{"compound": "the gas-phase ion-pair formation e⁻ + SiH(OH) → SiH⁺ + OH⁻ + e⁻", "method": "CCSD(T)//ωB97X-D3(BJ)", "remark": "not checked against measurements", "0 K thermochemical threshold energy [eV]": 11.26}
{"compound": "α-quartz SiO2", "space_group": "P3221", "system": "F on O's site next to F on O's site, charge +1, spin 1/2, about C1 symmetry, nucleus: O with 2 Si at 1.60 to 1.63 Å, 1.6 Å from the atom with the most spin", "method": "HSE06", "remark": "this charge is never the stable one", "l = 1 component of the spin population in the atom's PAW sphere [electrons]": 0.021}
{"compound": "bare Co(0001) surface", "system": "MoO2Cl2 adsorbed, surface cell area 0.84 nm²", "method": "r2SCAN+rVV10", "nearest-neighbor distance from the molecule's Mo to surface Co [angstrom]": 2.36, "nearest-neighbor distance from the molecule's O to surface Co [angstrom]": 1.97, "nearest-neighbor distance from the molecule's Cl to surface Co [angstrom]": 2.37, "max. Δd/d0 of the molecule's Mo-Cl bonds on adsorption [%]": 18, "net QTAIM (Bader) charge of the adsorbed species [e]": -1.24}
{"compound": "cubic diamond (C)", "system": "substitutional aluminum (Al_C), charge 0, spin 1/2, about C3v symmetry, nucleus: C with 4 C at 1.53 to 1.55 Å, 2.34 Å from the atom with the most spin, mean of 3 alike", "method": "r2SCAN on HSE06 geometries", "remark": "in a test radical the isotropic part was over 25% off the all-electron value", "isotropic ¹³C hyperfine coupling constant [MHz]": 18.7, "b(¹³C) (where A∥ = a + 2b) [MHz]": 5.60}
{"compound": "3C-SiC (F-43m) containing 3.0×10²¹ cm⁻³ of substitutional Sb_C (6.25% of the C sublattice)", "system": "without spin-orbit coupling, periodic arrangement of neutral dopant atoms, undoped bulk r2SCAN cell dimensions", "method": "LAK on r2SCAN geometries", "remark": "not checked against measurements", "doping-induced shift of the lowest level of the split conduction band edge [eV]": -1.305, "CB-edge spectral weight in the lowest split level [%]": 30, "shift of the second-lowest split CBM level upon doping [eV]": 0.107, "spectral weight of the second-lowest level of the split conduction band edge [%]": 66}
{"compound": "Rh(cod)Cp/purge/H2/purge cycle for thermal ALD of Rh on Rh(111)", "system": "doses: 10 Pa for 2 s then 100 Pa for 10 s, with 5 s purges, cod: 1,5-cyclooctadiene", "method": "a mean-field microkinetic model on rev-vdW-DF2 (worse than guessing on published processes)", "remark": "this model missed its lab check; the model has no sink for the precursor's carbon, so any that stays limits growth; no sign that the precursor is stable; the precursor may go on decomposing, so the real window may end far lower; the film may be impure", "T_max of the ALD window (temperature scan from 50 to 400 °C) [°C]": 400}
{"compound": "SrCa2In2Ge", "space_group": "Cmcm, No. 63", "system": "r2SCAN-relaxed structure, a < b < c", "method": "PBEsol + Boltzmann transport with a constant mean free path", "remark": "not checked against measurements", "transverse ordinary magnetoresistance Δρ/ρ0 (three-axis mean, B × mean free path = 100 T·nm) [%]": 1.0, "transverse ordinary magnetoresistance Δρ/ρ0 (three-axis mean, B × mean free path = 1000 T·nm) [%]": 32, "longitudinal orbital magnetoresistance Δρ/ρ at Bℓ = 100 T nm, averaged over three axes [%]": 0.42, "longitudinal orbital magnetoresistance Δρ/ρ at Bℓ = 1000 T nm, averaged over three axes [%]": 14}
{"compound": "amorphous InGaZnO4", "system": "O atom (bonded to 2 In, 1 Ga and 1 Zn; 3.41 Å from the defect) at interstitial H (charge +1; as a hydroxyl; nearest metals Zn at 2.4 Å, Ga at 2.5 Å, In at 2.8 Å, In at 2.9 Å and Zn at 2.9 Å)", "method": "LAK on r2SCAN geometries", "remark": "such values missed their lab check; a learned potential made the glass; includes a lasting rearrangement of the glass", "nuclear quadrupole coupling constant C_Q of ¹⁷O [MHz]": 1.87}